DFT results

## ZrRu2 (P63/mmc), neutral Ru vacancy (site 2 of 2), 36-atom cell, Ru-rich
r²SCAN results
remark: doubtful: it includes the strain energy of another functional's geometry
E_f: 2.6 eV

## rhombohedral AlAsInSb (R3m), neutral point defect Al_In, 28-atom supercell, referenced to the pure elements
PET-OMat-S (machine-learned potential) results
E_f: -0.2 eV

## scheelite-type GeHfO4, neutral point defect v_O, 24-atom supercell, referenced to the pure elements
GGA-PBE results
E_f: 3.8 eV

## 4H-CSi, neutral point defect v_C (site 1 of 2), 32-atom host supercell, C-rich regime
PBE+D3 results
remark: doubtful: it includes the strain energy of another functional's geometry
E_f: 4.4 eV

## trigonal Al2In4PSb5 (P3m1), neutral point defect v_Al (next to 3 P and 1 Sb), 36-atom supercell, referenced to the pure elements
revTPSS results
remark: doubtful: it includes the strain energy of another functional's geometry
E_f: 1.9 eV

## orthorhombic ordered Sn0.25Si0.25Ge0.5 (Pmn21), neutral point defect v_Sn, 32-atom supercell, referenced to the pure elements
MACE-MPA-0 (machine-learned potential) results
E_f: 1.5 eV

## tetragonal BNi2 (I4/mcm), neutral point defect v_Ni, 24-atom host supercell, B-rich regime
GGA-PBE results
remark: doubtful: it includes the strain energy of another functional's geometry
E_f: 0.9 eV

## tetragonal ordered Si0.375Ge0.625 (P-42m), neutral point defect v_Ge (next to 1 Ge and 3 Si), biaxially strained by -1% in the (001) plane, supercell of 32 atoms, silicon-rich
MACE-MPA-0 (machine-learned potential) results
E_f: 2.4 eV

## trigonal C2SiTi (P3m1), neutral point defect C_Si, 36-atom supercell, referenced to the pure elements
RPBE results
remark: doubtful: it includes the strain energy of another functional's geometry
E_f: 4.2 eV

## orthorhombic C3TaTiW (Imm2), neutral point defect v_C (site 3 of 3), 30-atom supercell, referenced to the pure elements
MACE-MPA-0 (machine-learned potential) results
E_f: -0.2 eV

## rhombohedral AgLaO2 (R-3m), neutral point defect Ag_La, 28-atom supercell, referenced to the pure elements
GGA-PBE results
E_f: 9.6 eV

## hexagonal S5SeTi6 (P-6m2), neutral point defect v_S (site 1 of 3), 36-atom supercell, referenced to the pure elements
GGA-PBEsol results
E_f: 4.4 eV

## trigonal N3Ti2Zr (P-3m1), neutral point defect v_N (next to 6 Ti), 24-atom supercell, referenced to the pure elements
GGA-PBEsol results
E_f: 3.0 eV

## trigonal Ga2InO6Sc (P-3m1), neutral point defect Sc_i, 30-atom supercell, referenced to the pure elements
r²SCAN results
remark: doubtful: it includes the strain energy of another functional's geometry
E_f: 4.3 eV

## Nb3Ti5Si8 (Cmmm), neutral Ti vacancy (site 3 of 3), 32-atom cell, from the pure elements
GGA-PBE results
E_f: 2.0 eV

## tetragonal B4C4CaPb (I422), neutral point defect Pb_Ca, 40-atom supercell, referenced to the pure elements
BLYP results
remark: doubtful: it includes the strain energy of another functional's geometry
E_f: 4.1 eV

## orthorhombic ordered Ga0.75Al0.25As (Amm2), neutral point defect Ga_i, 32-atom supercell, referenced to the pure elements
MS2 results
remark: doubtful: it includes the strain energy of another functional's geometry
E_f: 3.4 eV

## tetragonal La2NiSb4Zn (P-4m2), neutral point defect Zn_Sb (site 2 of 3), 32-atom supercell, referenced to the pure elements
PET-OMat-S (machine-learned potential) results
E_f: 0.8 eV

## rhombohedral SbScSeTe2 (R3m), neutral point defect v_Se, 35-atom supercell, referenced to the pure elements
PBE+D3(BJ) results
E_f: 4.1 eV

## monoclinic Al3GaO8Zn2 (Cm), neutral point defect v_Al (site 2 of 3), 28-atom supercell, referenced to the pure elements
LDA results
E_f: 11.4 eV

## rhombohedral CW (R3m), neutral point defect v_C (site 1 of 2), 28-atom host supercell, C-rich regime
LDA results
remark: doubtful: it includes the strain energy of another functional's geometry
E_f: 0.3 eV

## TiTaCN (R3m), neutral N vacancy, 28-atom cell, from the pure elements
r²SCAN results
E_f: 2.4 eV

## Si2GeSn (P-6m2), neutral Si vacancy (next to 4 Si), 32-atom cell, from the pure elements
GGA-PBEsol results
E_f: 2.8 eV

## AlP (Pa-3), neutral P vacancy, 32-atom cell, Al-rich
rSCAN results
remark: doubtful: it includes the strain energy of another functional's geometry
E_f: 2.5 eV